crystal	space group	case	theory	remark	result
amorphous AlF3	-	ligand transfer F* + SiHCl(CH3)2 → Cl* + SiHF(CH3)2, which hands Cl to a top Al atom (originally bonded to 5 F), 1.39 nm² cell	r2SCAN+rVV10	this method missed its lab check on barriers; a higher saddle may lie on the way; one site of one small amorphous model; the barrier may be largely the molecule's release from another site	energy barrier from the adsorbed state 1.35 eV; transition state energy with respect to the separated reactants 0.19 eV; transition-state energy relative to the adsorbed products 0.71 eV
solid Hf(C9H13)(C5H5)Cl2 (C9H13 has SMILES CCCCc1ccc[cH-]1)	-	molecular crystal, space group Pna21, 4 formula units per primitive cell, hypothetical packing copied from the Zr analogue	rev-vdW-DF2	-	volumetric mass density 2.021 g/cm^3; smallest of the lattice parameters a, b and c 6.579 Å; middle lattice constant 10.370 Å; longest cell axis length 20.993 Å
CH3CH2CHCH2/Rh(111) adsorption system	-	-	RPBE//rev-vdW-DF2	the same calculation in rev-vdW-DF2 missed its lab check	adsorption energy ΔE_ads (exothermic negative) -0.07 eV; energy of formation from CH4(g) and H2(g) 3.75 eV
gas-phase dissociative ionization e⁻ + GaMe(vinyl) → GaMe + C2H3⁺ + 2 e⁻	-	-	ωB97M-V//ωB97X-D3(BJ)	not checked against measurements	thermochemical threshold at 0 K 10.17 eV
bilayer of H-WSTe (S-W-Te from the bottom) on WSe2 in AbA BcB stacking	-	sites lettered from the bottom, anions in capitals, strained to a common lattice	r2SCAN+rVV10	not checked against measurements	vdW gap d_vdW (atomic plane to atomic plane) 3.130 Å; electrostatic potential of the top vacuum region relative to the bottom one 1341.9 mV; interlayer shear mode frequency in the rigid-layer approximation 15.2 cm^-1; interlayer breathing frequency ω_LB in the rigid-layer model 25.5 cm^-1; electron transfer from the bottom layer to the top layer 4.26 ×10¹² cm⁻²
Li vacancy on Li-terminated L12 Al3Li(100)	-	top atoms shifted to the lowest form found in the cut's own cell	r2SCAN + transition-state theory with r2SCAN vibrations	this method missed its lab check on pure metals' adatoms; its lowest form is Al vacancy plus Al on Li's site; this form of the face wouldn't be stable in equilibrium	lg D_defect (D in cm²/s, 300 °C) -7.1; lg(δD) for surface mass transport, δD in cm³/s, T = 100 °C, stoichiometric crystal -21.3; lg(δD) for surface mass transport, δD in cm³/s, T = 300 °C, stoichiometric crystal -17.2; lg(δD) for surface mass transport, δD in cm³/s, T = 400 °C, stoichiometric crystal -16.1
beta-silicon nitride	P63/m, No. 176	interstitial Ag	r2SCAN with HSE06 band edges	a lower state may be missing; a charge may not be stable; such peaks were too low in GaN	peak emission energy E_em for hole capture at charge 0 (if radiative) 3.59 eV
the aqueous cleavage of the Si-Si bond of SiH2(OH)-SiH3 (a cluster model of silicon) by HF2⁻	-	3 further explicit waters, etchant at 1 mol/L, associative path	DLPNO-CCSD(T)/CBS//B3LYP-D4 plus ωB97M-V/SMD solvation	this method missed its lab check; the change with temperature is unreliable	log10 of the Eyring rate constant per bond (s⁻¹) at 80 °C and 1 M etchant 1.0
lone copper adatom on a pseudomorphic Co monolayer film on Ru(0001)	-	-	transition-state theory on r2SCAN+rVV10 with PBEsol's prefactor	not checked against measurements; a lower site may have been missed; the program warned about an electronic state; the added element's arrangement is assumed	jump rate per path along the easiest diffusion direction at 25 °C 3.1e+10 s⁻¹; jump rate per path along the easiest diffusion direction at 100 °C 7.3e+10 s⁻¹
gaseous NbH4⁻	-	triplet, anion of: niobium tetrahydride	PBE0-D3(BJ)//ωB97X-D3(BJ)	the singlet is spin-contaminated, so the true gap is probably about twice this	relative electronic energy of the singlet (triplet = 0) 0.40 eV
α-cristobalite SiO2(101) with 4.9 single Si-OH groups per nm²	-	reaction O-SiMe3* + BCl3 → O-BCl2* + SiMe3Cl (inhibitor's displacement; following O-H* + SiMe3(NMe2) → O-SiMe3* + HNMe2; the grafted Si is bonded to one O of the surface), 1.63 nm² cell	ωB97M-V//r2SCAN+rVV10 with a CCSD(T) cluster correction	not checked against measurements	energy barrier measured from the adsorbed state 1.78 eV; E_TS relative to separated reactants 1.14 eV; energy barrier of the reverse surface reaction, from adsorbed products 1.98 eV; max(E_j − E_i) over all states i and later states j of the reaction path, including the desorbed state 1.78 eV
indium(III) phosphide	F-43m, No. 216	Be_In at the (111) intrinsic stacking fault, charge -1	PBEsol on rescaled r2SCAN geometries (VASP)	not checked against measurements; uncertain by about 0.005 eV from the potential step across the fault	dopant segregation energy at the site closest to the fault plane, taken from the side of the polar fault with the lower dopant energy, negative values meaning segregation is favored 0.053 eV; minimum segregation energy over sites near the planar fault, for the side of the polar fault on which the defect has the lower energy, negative if bound to the fault 0.030 eV